Calculated properties

## VMn2S6 [No. 12], at T = 300 K
r²SCAN+rVV10 results
frequency at which the normalised accumulated lattice thermal conductivity for 100 nm crystallites reaches 50%: 62 1/cm
frequency at which the normalised accumulated lattice thermal conductivity for 100 nm crystallites reaches 90%: 169 1/cm